compound  space group  system  functional  remark  result
bare (100) face of W  -  one impact of a neutral 8 eV He atom, incident along the normal, on a line that passes 0.35 Å from W 1.5 Å below the top and 1.87 Å from W 3.1 Å below the top, slab at 0 K, depths below the host's highest atom, negative above it  r2SCAN molecular dynamics  one trajectory, not a mean  potential energy change at 22.7 fs 5.25 eV; potential energy change at 28.2 fs 4.97 eV; potential energy change at 32.8 fs 1.77 eV; potential energy change at 36.6 fs 0.88 eV; potential energy change at 43.8 fs 0.37 eV; potential energy change at 47.3 fs 0.36 eV
an isolated pair of neutral Pd and Tl atoms  -  lowest electronic state found, spin-unrestricted  scalar-relativistic r2SCAN  -  expectation value of the total spin-squared operator S² at r = 1.5 Å 0.76; expectation value of the total spin-squared operator S² at r = 1.6 Å 0.76; expectation value of the total spin-squared operator S² at r = 1.8 Å 0.76; expectation value of the total spin-squared operator S² at r = 2 Å 0.76; expectation value of the total spin-squared operator S² at r = 2.2 Å 0.76; expectation value of the total spin-squared operator S² at r = 2.4 Å 0.76
CpH adsorbed on Ru(0001)  -  -  rev-vdW-DF2  -  ΔZPE of adsorption -0.01 eV; net atoms-in-molecules (AIM) charge of the adsorbate -0.31 e; Δφ on adsorption at 1.02 nm² per adsorbate -0.97 eV; highest harmonic wavenumber of the adsorbate 3085 cm⁻¹
pristine NiSi(010) in the Pnma setting with b as the smallest lattice parameter  -  surface Si atom (bonded to 4 Ni and Si, and to O of the adsorbate; 0.2 Å above the adsorbate-free surface's top heavy atom; one of 2 alike) beside reacted H2O2 (split into 2 × OH (on Si)), surface coverage 0.89 nm⁻²  RPBE ΔSCF on r2SCAN+rVV10 geometries  its lab check passed, but had no case like this; the thin slab distorts; the surface is metastable, as it has a lower form; other products may be lower  silicon 2p3/2 electron binding energy below the Fermi level after calibration against a single experimental peak 99.84 eV; ΔEB(Si 2p3/2) relative to the substrate line 0.16 eV
Ru/o-Hf0.5Zr0.5O2/Ru stack in short circuit ((111)-oriented Pca2_1 film, (0001)-oriented metal)  -  6 cation planes thick, ordered alloy, hcp Ru strained to fit the film, abrupt single-domain model, polarization counted from cubic fluorite, with W in place of all the outermost cations and 1 O added for each outermost cation at its top interface  r2SCAN+rVV10  not checked against measurements; such voltages were far off in lab checks, mostly with the wrong sign  built-in bias from the top-minus-bottom electron barrier difference at zero electric displacement -0.34 V
non-crystalline RuO2 skin on Ru(0001) carrying 3.8 OH groups per nm² (native oxide of ruthenium, modelled)  -  reaction O-H* + HfCl4 → O-HfCl3* + HCl at a full inhibitor layer of acetic acid (bound by AcOH + OH* → C2H3O2* + H2O; 3.8 per nm²), less one molecule per cell,, at a gas pressure of 10 Pa, in a 1.57 nm² simulation cell  transition-state theory on optB88-vdW//r2SCAN+rVV10  not checked against measurements; from a constrained structure, not a true saddle; its electronic state is in doubt; one patch of a glass that a learned potential made; the reference layer relaxed to a lower form; the true top may be higher; with estimated vibrations  Arrhenius activation energy at 250 °C, relative to the adsorbed state 0.52 eV; base-10 logarithm of the unimolecular rate constant from the adsorbed state in s⁻¹ at 250 °C 8.1; log10 of the reaction probability per surface collision at 250 °C 0.0
formation of the AlF(NH2)⁻ product ion from gas-phase AlF(NH2)2⁻ by NH2 loss  -  -  ωB97M-V//ωB97X-D3(BJ)  not checked against measurements; the ion is at best metastable  dissociation energy at 0 K 2.87 eV
clean Si(001)-2×1  -  reaction SiH2Cl2(g) → SiHCl2* + H* (dissociative adsorption; SiHCl2 goes to the Sn atom and H to the Si atom) at the two atoms of one dimer (bare Si and bare Sn), 2.36 nm² cell  rev-vdW-DF2//r2SCAN+rVV10  r2SCAN+rVV10 missed its lab check on barriers; the saddle covers only part of the step  activation energy from the adsorbed state 0.33 eV; transition state energy with respect to the isolated reactants -0.19 eV
reaction Ti(N(CH3)2)(NH3)(Cp)* → Ti(N(CH3)2)(NH2)(Cp)* + H* on N/Ti-terminated TiN(100)  -  -  RPBE//rev-vdW-DF2  this method puts whole depositions too far uphill  energy of reaction with all species adsorbed separately -0.76 eV
Mo(321): cyclo[CCHCH(O)CHCHCH]* → cyclo[CCCH(O)CHCHCH]* + H*  -  -  rev-vdW-DF2  not checked against measurements  energy of reaction with all species adsorbed separately -0.90 eV
5-atom Ni cluster on the bare α-Al2O3(0001) surface  -  adsorbed without reacting with the surface  r2SCAN+rVV10  this method missed its lab check; the flat form isn't level  energy of the heaped or upright form less the flat-lying form 0.94 eV
hydrogenated a-SiCN containing 39 atom % H (Si36N22C28H54 supercell)  -  reaction Si-N + H2O → Si-OH + H-N of one molecule with one Si-N bond, at one 1.77 Å bond picked for a low transition state, with the attacked Si bonded to 2 N and 2 C, and the leaving N to 1 H and 2 Si at angles of 116° and 118° to the bond, with the molecule beside it, before it reacts  r2SCAN+rVV10  the glass is a bond-switching model  QTAIM charge of the attacked Si center 2.87 e; atoms-in-molecules (AIM) net charge of the leaving nitrogen -1.91 e; Bader charge on the O atom of the molecule -1.25 e; Bader charge of the transferred hydrogen 0.58 e
SiHI2 adsorbed on the Si-terminated (10-11) surface of hexagonal MoSi2  -  -  rev-vdW-DF2  this method missed its lab check; the surface itself rearranges; an adsorbate has partly split; some starts fell apart, so it may be short-lived  ΔE_form with HI, SiH4 and H2 gases as the energy reference -2.74 eV
the reaction Al(CH3)3Cl* + Ti(CH3)Cl2* → Ti(CH3)2Cl2* + Al(CH3)2Cl* on Al-terminated γ-TiAl(110)  -  -  harmonic transition-state theory on RPBE//rev-vdW-DF2  the saddle is only one stage's, and another may be higher; DFT didn't follow the whole path  log10 of the reverse rate coefficient in s⁻¹ per surface site at 300 °C, for unit coverages of the reacting species 6.1
TaN  P-6m2  O trapped at a vacancy of Ta, O next to 2 Ta and 4 N, including the vacancy's formation, O taken from H2O with release of H2, removed Ta referred to the pure element  r2SCAN+rVV10 on rescaled r2SCAN geometries  not checked against measurements  solution energy E_sol excluding zero-point energy 5.27 eV; impurity solution energy after r2SCAN zero-point correction 5.08 eV
Si-C bond-breaking step in wet etching of low-k OSG (modeled by the Si(OH)3-CH3 cluster) by HF plus H3O⁺ in water  -  associative reaction path, 1 M etchant as a preformed complex, 3 added explicit waters  LC-ωPBE-D3(BJ)/SMD//B3LYP-D4  this method missed its lab check; the change with temperature is unreliable  per-bond log10 TST rate (rate in s⁻¹) for 1 M preassociated etchant at T = 80 °C -12.5